Calculated properties

pair of neutral Ge and Ta atoms in vacuum, lowest-energy state found, ratio of the interatomic potential to the unscreened nuclear repulsion by scalar-relativistic r2SCAN (remark: not checked against measurements) => screening function at an interatomic distance of 0.35 Å 0.0844, screening function at an interatomic distance of 0.4 Å 0.0652, screening function at an interatomic distance of 0.45 Å 0.0514, screening function at an interatomic distance of 0.5 Å 0.0411, screening function at an interatomic distance of 0.6 Å 0.0262, screening function at an interatomic distance of 0.7 Å 0.0167